DFT results

Formula	Symmetry	Method	Result
Cu6ZnAl5	Immm	r²SCAN	average atomic basin volume of copper from Bader analysis 17.1 Å3; average atomic basin volume of zinc from Bader analysis 12.4 Å3; average atomic basin volume of aluminum from Bader analysis 7.8 Å3
Y2Ru2Zn3	C2/m	r²SCAN	average atomic basin volume of yttrium from Bader analysis 16.0 Å3; average atomic basin volume of ruthenium from Bader analysis 23.4 Å3; average atomic basin volume of zinc from Bader analysis 17.5 Å3
ZnIr2S4	Fd-3m	r²SCAN	average atomic basin volume of zinc from Bader analysis 14.8 Å3; average atomic basin volume of iridium from Bader analysis 15.5 Å3; average atomic basin volume of sulfur from Bader analysis 19.8 Å3
Ba2Ca2Ga3	C2/m	r²SCAN	average atomic basin volume of barium from Bader analysis 36.6 Å3; average atomic basin volume of calcium from Bader analysis 19.0 Å3; average atomic basin volume of gallium from Bader analysis 42.1 Å3
KTl2BrF2	P21/m	r2SCAN+rVV10	average atomic basin volume of potassium from Bader analysis 19.4 Å3; average atomic basin volume of thallium from Bader analysis 30.4 Å3; average atomic basin volume of bromine from Bader analysis 40.1 Å3; average atomic basin volume of fluorine from Bader analysis 15.6 Å3
La2Rh3	Cmce	r²SCAN	average atomic basin volume of lanthanum from Bader analysis 21.1 Å3; average atomic basin volume of rhodium from Bader analysis 21.3 Å3
YPdPt2Ge2	P-3m1	r²SCAN	average atomic basin volume of yttrium from Bader analysis 15.0 Å3; average atomic basin volume of palladium from Bader analysis 15.6 Å3; average atomic basin volume of platinum from Bader analysis 22.7 Å3; average atomic basin volume of germanium from Bader analysis 15.0 Å3
cubic NaClO3	-	r²SCAN	average atomic basin volume of sodium from Bader analysis 8.8 Å3; average atomic basin volume of chlorine from Bader analysis 10.9 Å3; average atomic basin volume of oxygen from Bader analysis 16.7 Å3
La5AgZn4	P4/mmm	r²SCAN	average atomic basin volume of lanthanum from Bader analysis 25.6 Å3; average atomic basin volume of silver from Bader analysis 30.4 Å3; average atomic basin volume of zinc from Bader analysis 27.1 Å3
MoPt	Amm2	r²SCAN	average atomic basin volume of molybdenum from Bader analysis 13.3 Å3; average atomic basin volume of platinum from Bader analysis 17.1 Å3
Ce2O3	Ia-3	r2SCAN+U	average atomic basin volume of cerium from Bader analysis 19.3 Å3; average atomic basin volume of oxygen from Bader analysis 16.6 Å3
Ti3Zn	Pm-3n	r²SCAN	average atomic basin volume of titanium from Bader analysis 14.0 Å3; average atomic basin volume of zinc from Bader analysis 21.8 Å3
Pd5Ag	Cmmm	r²SCAN	average atomic basin volume of palladium from Bader analysis 15.4 Å3; average atomic basin volume of silver from Bader analysis 14.8 Å3
La3Cu2In9	Immm	r²SCAN	average atomic basin volume of lanthanum from Bader analysis 25.0 Å3; average atomic basin volume of copper from Bader analysis 18.5 Å3; average atomic basin volume of indium from Bader analysis 26.1 Å3
Cs2RbAgCl5	Cmc2_1	r2SCAN+rVV10	average atomic basin volume of cesium from Bader analysis 37.3 Å3; average atomic basin volume of rubidium from Bader analysis 28.8 Å3; average atomic basin volume of silver from Bader analysis 16.4 Å3; average atomic basin volume of chlorine from Bader analysis 32.7 Å3
C2H5Cl3O	Pca2_1	r2SCAN+rVV10	average atomic basin volume of carbon from Bader analysis 8.1 Å3; average atomic basin volume of hydrogen from Bader analysis 5.4 Å3; average atomic basin volume of oxygen from Bader analysis 15.1 Å3; average atomic basin volume of chlorine from Bader analysis 29.5 Å3